{"formula": "Ba4CuInBi4", "sg": "Pmmm, orthorhombic", "xc": "r2SCAN", "cell volume per atom [Å3/atom]": 37.0}
{"formula": "Ag2GaBO4", "sg": "P-1, triclinic", "xc": "r2SCAN", "cell volume per atom [Å3/atom]": 11.2}